PBE0-D3(BJ) run on gas-phase reaction LaI3 → LaI2 + I finished: La-I distance to the leaving ligand in the reactant = 2.948 Å, total Wiberg-Mayer bond order to the leaving ligand = 1.10, relaxed force constant of the bond that breaks = 118 N/m, Bader charge on the leaving ligand in the reactant = -0.64 e, electronic dissociation energy to unrelaxed fragments = 404 kJ/mol